According to PBEsol, hexagonal NbFe6Ge4Si2 (P6/mmm, hexagonal) (remark: doubtful) has a mean density of states in a window of roughly ±0.4 eV centred on EF of 0.943 states/eV per atom and a maximum site-projected spin moment of 1.407 μ_B.
At the PBEsol level, Mn2Fe4PdNi5 (Pmm2) shows a mean density of states in a window of roughly ±0.4 eV centred on EF of 1.059 states/eV per atom, a spin polarization near EF of 3.31 % and a maximum site-projected spin moment of 2.913 μ_B.
At the BEEF-vdW level, cubic MgCo3V4O12 (Im-3, cubic) (remark: doubtful) shows a mean density of states in a window of roughly ±0.4 eV centred on EF of 0.808 states/eV per atom and a spin polarization near EF of -22.52 %.
According to PBEsol, monoclinic BiInSb2Te6 (C2, monoclinic) (Imm2 chemical order, 42% hetero-pairs) has a mean density of states in a window of roughly ±0.4 eV centred on EF of 0.448 states/eV per atom and a total energy with respect to the Imm2 configuration with 67% unlike-atom pairs of -2.876 meV per atom.
At the r2SCAN+rVV10 level, Cr3MnSe8 (R-3m) (-3% biaxial strain in the (0001) plane) shows a mean density of states in a window of roughly ±0.4 eV centred on EF of 0.423 states/eV per atom, a spin polarization near EF of 60.36 %, a maximum site-projected spin moment of 3.259 μ_B, a strain-induced change in total energy of 13.30 meV per atom and a ⟨σ∥⟩ (tension positive) of -3.354 GPa.
At the PBEsol level, trigonal In3NAs2 (P3m1, trigonal) (under 2 GPa pressure) shows a mean density of states in a window of roughly ±0.4 eV centred on EF of 0.132 states/eV per atom.
At the HSE06 level, tetragonal Pd4Mg3Al (P4/mmm, tetragonal) (P4/mmm chemical order, 50% hetero-pairs) shows a mean density of states in a window of roughly ±0.4 eV centred on EF of 0.279 states/eV per atom.
According to HSE12, orthorhombic RhSn2 (Cmce, orthorhombic) (under uniaxial strain of -1% in the [100] direction) (remark: doubtful: the average over energy may be far from the value at the Fermi level itself, and can even change the other way) has a mean density of states in a window of roughly ±0.4 eV centred on EF of 0.268 states/eV per atom.
At the HSE06 level, tetragonal Ba2MnPtN (P4/mmm, tetragonal) (under 4 GPa pressure) shows a mean density of states in a window of roughly ±0.4 eV centred on EF of 0.205 states/eV per atom.
According to HSE06, orthorhombic Ta6NbWC4N4 (Fmm2, orthorhombic) (under uniaxial strain of +1% in the [010] direction) has a mean density of states in a window of roughly ±0.4 eV centred on EF of 0.348 states/eV per atom.
According to HSE06, hexagonal Sc3Hf3MnTeSe (P-6, hexagonal) (spin-unpolarized) has a mean density of states in a window of roughly ±0.4 eV centred on EF of 0.756 states/eV per atom.
According to r2SCAN, orthorhombic LaFeSe3 (Pnma, orthorhombic) (spins antiparallel between neighbouring (010) planes) has a mean density of states in a window of roughly ±0.4 eV centred on EF of 0.448 states/eV per atom, a maximum site-projected spin moment of 3.614 μ_B and an energy difference E − E(FM start) of -48.50 meV per Fe atom.
At the HSE06 level, monoclinic Ag4In3Sn3 (P2/c, monoclinic) (in the unit cell of Ni4In3Sn3) shows a mean density of states in a window of roughly ±0.4 eV centred on EF of 0.248 states/eV per atom.
At the r2SCAN level, HfNbS4 (P-3m1) shows a mean density of states in a window of roughly ±0.4 eV centred on EF of 0.348 states/eV per atom.
At the BEEF-vdW level, triclinic Cu2SnSiBr12 (P-1, triclinic) shows a mean density of states in a window of roughly ±0.4 eV centred on EF of 0.368 states/eV per atom.
According to MS0, monoclinic Ti2TaMoGeSi (Pm, monoclinic) (under +2.4% shear between [001] and [010]) has a mean density of states in a window of roughly ±0.4 eV centred on EF of 0.642 states/eV per atom.